## HfAu2 in I4/mmm
r2SCAN results
⟨V_Bader⟩(Hf): 13.1 Å3
⟨V_Bader⟩(Au): 21.0 Å3